Computed values

clean cobalt (0001) surface, ordered monolayer of the phosphonic acid C4H11O3P (R-PO(OH)2 → RPO3* + H2, R = butyl), surface density 3.81 molecules per nm², 1 in each cell
functional: r²SCAN+rVV10 on rev-vdW-DF2 geometries
remark: not checked against measurements; uncertain by about 0.2 μB
change in slab spin moment due to the molecular overlayer (ferromagnetic state): 0.6 μB per molecule

clean nickel (111) surface, ordered monolayer of the thiol C4H10S (R-SH → RS* + ½ H2, R = butyl), surface density 5.5 molecules per nm², 2 in each cell
functional: optB88-vdW on rev-vdW-DF2 geometries
remark: not checked against measurements; uncertain by about 0.2 μB
change in slab spin moment due to the molecular overlayer (ferromagnetic state): -0.3 μB per molecule